r2SCAN meta-GGA gives Hf2Mn3Fe (R-3m) a net magnetic moment μ of 0.00 Bohr magnetons per atom.
r2SCAN meta-GGA predicts that InTiO (P4/nmm) has a density ρ of 6.15 g/cm^3, a formation energy ΔEcp relative to the most competing phases of 326 meV atom⁻¹, a crystal binding energy relative to isolated atoms of 4.85 eV/atom and a DOS at the Fermi level of 0.61 per eV per atom.
r²SCAN+U gives copper nickel oxide (Cu₂Ni₇O₁₂) (C2/m) a volume per atom of 10.0 Å3/atom.
DFT (PBEsol) gives the (12-32) surface of CoPd3S (R-3c) a γ_surf of 1.32 J m-2.